{"compound": "Co3PdNi2", "space_group": "P4/mmm", "method": "HSE06", "total magnetic moment per atom [μ_B/atom]": 1.3}